Calculated properties

copper molybdenum bromide Cu2MoBr6 in #148, ε_biax = +2.4% in the (0001) plane
functional: r²SCAN+D3(BJ)
lattice constant a: 6.725 Å
lattice constant c: 18.33 Å
density: 4.874 g/cm³
mean distance to the nearest neighbour: 2.381 Å
shortest distance from Mo to its first shell of neighbours: 2.576 Å
longest distance from Mo to its first shell of neighbours: 2.576 Å

Ti-Nb-Mo-Al compound TiNbMoAl5 in #123
functional: DFT (r2SCAN)
lattice constant a: 3.916 Å
lattice constant c: 8.222 Å
density: 4.895 g/cm³
mean distance to the nearest neighbour: 2.769 Å

Au3F2H4Li3 in #8
functional: DFT (PBEsol)
lattice constant a: 5.430 Å
lattice constant b: 9.269 Å
lattice constant c: 5.559 Å
density: 8.181 g/cm³
mean distance to the nearest neighbour: 1.722 Å
β of the conventional cell: 108.5 °

YScO4 in Cm, at 3 GPa
functional: hybrid DFT (HSE06)
lattice constant a: 6.651 Å
lattice constant b: 3.522 Å
lattice constant c: 5.905 Å
density: 4.777 g/cm³
mean distance to the nearest neighbour: 1.901 Å
shortest distance from Y to its first shell of neighbours: 2.190 Å